DFT results

Within Tersoff (force field), Ge<sub>3</sub>Si<sub>7</sub> [#44] ((001) plane strained biaxially by +0.8%) is found to have an energy relative to the unstrained cell of 1.202 meV/atom and a mean in-plane stress, positive in tension of 1.153 GPa. Within PBEsol, Sc<sub>3</sub>Ga<sub>5</sub>BAl<sub>3</sub>N<sub>12</sub> [#157] ((10-10) plane strained biaxially by -1%) is found to have an energy relative to the unstrained cell of 2.454 meV/atom and a mean in-plane stress, positive in tension of -3.409 GPa. Within PBEsol, Be<sub>3</sub>MgO<sub>4</sub> [#6] is found to have a lowest optical phonon at the zone centre (negative if imaginary) of 220.6 cm⁻¹, a mean electronic relative permittivity of 3.117 and a long-wavelength refractive index (mean over directions) of 1.765. tausonite (STO) was studied in PBE, where its Poisson's ratio (Hill average) equals 0.236, its longitudinal speed of sound in a polycrystal equals 7.954 km/s, its transverse speed of sound in a polycrystal equals 4.673 km/s and its elastic Debye temperature equals 669.9 K. In the lab, it shows a Poisson's ratio of 0.23, a longitudinal speed of sound of 8.03 km/s (perovskite, isotropic aggregate value), a transverse speed of sound of 4.778 km/s (perovskite, 298 K, Hill average of single-crystal elastic constants, ultrasonic pulse) and a Debye temperature of 689.6 K (perovskite, 298 K, from elastic constants, from room-temperature elastic constants).